| compound | symmetry | observed | functional | mass per unit volume [g/cm³] | E_hull (compound itself excluded from the hull) [meV atom⁻¹] | E_coh [eV per atom] | DOS at E_F [per eV per atom] |
|---|---|---|---|---|---|---|---|
| LaZn2Si2 | I4/mmm | - | r²SCAN | 5.81 | 33 | 3.71 | 0.35 |
| C49 zirconium disilicide | - | density 4880 kg/m³ (orthorhombic) | r²SCAN | 4.87 | -4 | 5.67 | 0.21 |